Calculated properties

| Compound | Symmetry | Theory | Mean Bader basin volume (Rh) [Å³] | Mean Bader basin volume (Ir) [Å³] |
|---|---|---|---|---|
| trigonal Rh2Ir | P-3m1 | r²SCAN | 13.5 | 14.6 |